First-principles data

- As2SeS2 [R-3m, no. 166], holes in the valence band: HSE06+SOC thermopower S with 1e+18 carriers/cm³ at 900 K 694 uV/K, thermopower S with 1e+19 carriers/cm³ at 900 K 556 uV/K, thermopower S with 1e+20 carriers/cm³ at 900 K 359 uV/K, thermopower S with 1e+21 carriers/cm³ at 900 K 171 uV/K
- Ba3SiO5 [I4/mcm, no. 140]: r2SCAN averaged Ba self-IFC 99 N/m, averaged Si self-IFC 716 N/m, averaged O self-IFC 197 N/m
- K6MnTe4 [P63mc, no. 186]: r²SCAN+rVV10 and HSE06 peak electromechanical coupling k² of the shear thickness mode 15.4 %, maximum effective transverse piezoelectric coefficient e31,f 0.43 C m⁻², maximum energy harvesting figure of merit 2.6 GPa
- MnSeO4 [Pnma, no. 62]: r²SCAN+U averaged Mn self-IFC 128 N/m, averaged Se self-IFC 930 N/m, averaged O self-IFC 257 N/m
- YScW2N6 [C2/c, no. 15]: r2SCAN max. polar LO freq. 1054 1/cm
- V(CO3)2 [P21/c, no. 14]: r²SCAN+U and HSE06 max. polar LO freq. 1664 1/cm
- Ag2ReCl6 [R-3]: r²SCAN+rVV10 average vibrational frequency of the silver atoms 61 1/cm, average vibrational frequency of the rhenium atoms 136 1/cm, average vibrational frequency of the chlorine atoms 193 1/cm
- InGeSbO6 [P42nm, no. 102]: r2SCAN (remark: signs depend on the cell's orientation) second-order non-linear optical coefficient d33 -0.84 pm/V, second-order non-linear optical coefficient d31 0.49 pm/V
- Ag2HgSiTeS3 [Cm, no. 8]: r²SCAN+rVV10 vibrational contribution to the free energy at 50 K 31 meV/atom, vibrational contribution to the free energy at 100 K 24 meV/atom, vibrational contribution to the free energy at 200 K -2 meV/atom, vibrational contribution to the free energy at 298 K -38 meV/atom, vibrational contribution to the free energy at 600 K -191 meV/atom, vibrational contribution to the free energy at 1000 K -452 meV/atom
- Ti3Sn2O10 [Cmm2, no. 35], conduction electrons: HSE06+SOC thermopower S with 1e+18 carriers/cm³ at 600 K -599 uV/K, thermopower S with 1e+19 carriers/cm³ at 600 K -402 uV/K, thermopower S with 1e+20 carriers/cm³ at 600 K -213 uV/K, thermopower S with 1e+21 carriers/cm³ at 600 K -86 uV/K
- BiRuO4 [Pc, no. 7]: r²SCAN and PBEsol+U single-crystal elastic constant C11 172 GPa, single-crystal elastic constant C12 108 GPa, single-crystal elastic constant C13 86.5 GPa, single-crystal elastic constant C22 214 GPa, single-crystal elastic constant C23 126 GPa, single-crystal elastic constant C33 287 GPa
- SrZrN2 [R-3m, no. 166]: HSE06 optical dielectric constant 7.80, optical refractive index 2.79, birefringence δ 0.201, below-gap reflectance 0.223, αel 9.65 Å³ per formula unit